{"compound": "hydroxylated anatase TiO2(001) surface (4.7 terminal OH/nm²)", "system": "surface Ti atom (bonded to 5 O, and to O of the adsorbate; 1.3 Å below the adsorbate-free surface's top heavy atom) beside the adsorbed product of the step O-TiI3* + H2O → O-TiI2(OH)* + HI (earlier: TiI4 binds at O-H and loses I as HI), θ = 0.78 nm⁻²", "method": "r2SCAN on r2SCAN+rVV10 geometries", "remark": "the real surface's full reconstruction is left out; the product may have lower forms", "net Bader charge of the titanium atom in the ground state [e]": 2.30}
{"compound": "amorphous In-Ga oxide (In:Ga = 1:5)", "system": "O atom (bonded to 1 In and 2 Ga at 1.81 to 2.13 Å), defect-free, quenched sample 8", "method": "r2SCAN with semicore states", "remark": "such values missed their lab check; a learned potential made the glass", "nuclear quadrupole coupling constant C_Q of ¹⁷O [MHz]": 7.29}
{"compound": "zircon-type hafnium silicate", "system": "F_O–N_O complex, charge -1, spin 1/2, about Cs symmetry, nucleus: O with 1 Si at 1.64 Å and 2 Hf at 2.07 to 2.34 Å, 2.88 Å from the atom with the most spin, mean of 2 alike", "method": "HSE06", "remark": "this charge is never the stable one", "p-orbital spin population in the atom's PAW sphere [electrons]": 0.041}
{"compound": "Mg diffusion in the fcc Rh matrix, away from grain boundaries", "method": "PBEsol", "remark": "the same calculation in r2SCAN missed its lab check", "E_m(Mg_Rh–V_Rh) [eV]": 1.95}
{"compound": "bond scission in HCOOH* to give HCO* and OH* on Mo(321) with a pre-existing CH2CHCH2 adlayer of density 2.7 nm⁻²", "system": "supercell area of 1.11 nm²", "method": "harmonic transition-state theory on optB88-vdW//rev-vdW-DF2", "remark": "the same calculation in rev-vdW-DF2 missed its lab check on clean surfaces' barriers", "lg(k_fwd/s⁻¹) at 200 °C": 10.6, "lg(k_fwd/s⁻¹) at 300 °C": 11.0, "lg(k_fwd/s⁻¹) at 400 °C": 11.3, "log10 of the reverse rate constant in s⁻¹ at 300 °C, per site at unit coverages": -1.9}
{"compound": "an intermediate of the gas-phase ligand exchange Mo(CH2CHCH2)Cp(CO)2 + SiH3N(CH3)2 → Mo(N(CH3)2)Cp(CO)2 + SiH3CH2CHCH2", "system": "singlet, with both the old and the new bonds, off the path", "method": "ωB97X-D3(BJ)", "Mo–C distance (bond broken in the reaction) [Å]": 2.32, "Mayer bond order (MBO) of the Mo–C bond cleaved during the reaction": 1.22, "Si–N distance (bond broken in the reaction) [Å]": 2.20, "Mayer bond order (MBO) of the Si–N bond cleaved during the reaction": 0.36, "molybdenum–nitrogen distance for the bond that the reaction forms [Å]": 2.26, "Mayer bond order (MBO) of the Mo–N bond created during the reaction": 0.55}
{"compound": "a-InGaO (In:Ga = 1:2)", "system": "O atom (bonded to 2 In and 1 Ga at 1.84 to 2.12 Å), defect-free, melt-quenched sample 4", "method": "LAK on r2SCAN geometries", "remark": "such values missed their lab check; a learned potential made the glass", "nuclear quadrupole coupling constant C_Q of ¹⁷O [MHz]": 5.42}
{"compound": "4H-SiC", "space_group": "P63mc", "system": "Cl on C's site next to Si on C's site, 4H polytype, charge +2, spin 1/2, on the hexagonal site of C and the quasi-cubic site of C, about Cs symmetry", "method": "PBEsol on HSE06 geometries", "total net spin on carbon atoms [electrons]": 0.29, "total net spin on chlorine atoms [electrons]": 0.02, "total net spin on silicon atoms [electrons]": 0.69}
{"compound": "wurtzite AlN", "space_group": "P63mc", "system": "Ga on Al's site next to a vacancy of N, net spin 0 μB at charge -1 and 1 μB at charge -2, in a metastable form at charge -1", "method": "HISS + one-dimensional multiphonon theory with HSE06 coupling", "remark": "a lower electronic state was found; the carrier changes its orbital on the way; from an extrapolated curve; other routes probably dominate; such values missed their lab check badly, and real capture can be far faster", "electron trapping cross-section at 300 K, direct multiphonon mechanism, trap charge -1 before capture [cm²]": 2.6e-19}
{"compound": "alpha-Al2O3", "space_group": "R-3c", "system": "La on Al's site next to interstitial H, charge 0, spin 1/2, about C1 symmetry, nucleus: O with 4 Al at 1.88 to 2.02 Å and 1 H at 2.00 Å, 2.0 Å from the atom with the most spin", "method": "r2SCAN on HSE06 geometries", "remark": "this charge is never the stable one; in a test radical the isotropic part was over 25% off the all-electron value", "isotropic hyperfine interaction with the oxygen-17 nucleus [MHz]": -48.7, "anisotropic ¹⁷O hyperfine coupling constant b (A∥ = a + 2b) [MHz]": -10.5}
{"compound": "carbon-doped BP (F-43m) with a dopant concentration of 6.7×10²⁰ atoms/cm³ (1.56% of the boron replaced)", "system": "neutral dopants on a regular lattice, r2SCAN cell of the dopant-free crystal, SOC off", "method": "HSE06 on r2SCAN geometries", "remark": "not checked against measurements", "spectral weight of the band crossing E_F after unfolding [%]": 63, "relative C weight in the band's Fermi-surface states [%]": 6.8, "pre-doping band weight on the replaced atom at E_F [%]": 0.6}
{"compound": "amorphous InGaZnO4", "system": "one N2 molecule, at one cell's lowest site, centred 1.25 Å from the nearest atom of the undisturbed glass, closest contact N to In 2.45 Å", "method": "rev-vdW-DF2 on r2SCAN+rVV10 geometries", "remark": "not checked against measurements; a learned potential made the glass; bonds of the glass change", "insertion energy (from the gas phase, negative when bound) [eV]": 1.41}